First-principles data

[r²SCAN+rVV10] pristine Ru(0001), reaction C5H9O2* → C5H9O* + O* at a full inhibitor layer of pivalic acid (bound by tBuCOOH → C5H9O2* + ½ H2; 3.8 per nm²), cell footprint 1.57 nm²: C–O separation at the saddle point for the bond that breaks = 1.70 angstrom, lower limit of the transition-state imaginary frequency = 398 cm-1
[r²SCAN+rVV10] hydroxylated m-ZrO2(-111) surface (4.5 bridging OH/nm²), reaction hexyne → C6H10* (in which its C bonds to the surface's O; hexyne = 3-hexyne), cell footprint 1.33 nm²: d_TS(C–O) of the bond formed in the reaction = 1.97 angstrom, lower limit of the transition-state imaginary frequency = 294 cm-1
[r²SCAN+rVV10] bare W(110), reaction C2H3O2* → C2H3O* + O* at a full inhibitor layer of acetic acid (bound by AcOH → C2H3O2* + ½ H2; 7.4 per nm²), 1.48 nm² cell: C–O separation at the saddle point for the bond that breaks = 1.92 angstrom, lower limit of the transition-state imaginary frequency = 312 cm-1
[r²SCAN+rVV10] a-Al2O3 slab with 7.2 surface OH per nm², reaction EtI → I* + C2H5* (EtI = iodoethane), cell footprint 1.11 nm² (remark: one patch of a glass that a learned potential made; other bonds change too; the slab has a lower form): d_TS(C–O) of the bond formed in the reaction = 2.04 angstrom, d_TS(I–Al) of the bond formed in the reaction = 4.70 angstrom, C–I separation at the saddle point for the bond that breaks = 2.92 angstrom, lower limit of the transition-state imaginary frequency = 326 cm-1
[r²SCAN+rVV10] clean (100)-oriented TiN surface, reaction C2H3O2* → C2H3O* + O* at a full inhibitor layer of acetic acid (bound by AcOH → C2H3O2* + ½ H2; 5.6 per nm²), cell footprint 1.78 nm²: C–O separation at the saddle point for the bond that breaks = 1.86 angstrom, lower limit of the transition-state imaginary frequency = 317 cm-1
[r²SCAN+rVV10] SiC (4H polytype, (000-1) surface, each top C singly H-terminated), etch step (*Si)3CH + H2O(g) → (*Si)3C(OH) + H2(g) (H2O replacing H), computational cell spanning 0.98 nm² in the surface plane (remark: on the hexagonally stacked one of this polytype's two terraces): C-O distance at the transition state (a bond that the reaction forms) = 2.19 Å, H-H distance at the transition state (a bond that the reaction forms) = 1.18 Å, oxygen–hydrogen separation in the transition state for the bond that breaks = 1.06 angstrom, carbon–hydrogen separation in the transition state for the bond that breaks = 2.28 angstrom, TS imaginary frequency (lower bound) = 493 cm-1